We ran r2SCAN meta-GGA on NdMn2Ge2 (I4/mmm) and found that its elastic shear modulus is 55.6 GPa, its E is 136 GPa, its Poisson's ratio σ is 0.23, its calculated density is 6.98 g cm⁻³, its bulk modulus is 82.6 GPa and its universal anisotropy factor A_U is 0.02.
When monoclinic Fe(SO4)2 (C2/m) is calculated with r2SCAN+U+rVV10, the separation of the two highest valence bands in the VBM spin channel is 0.04 eV.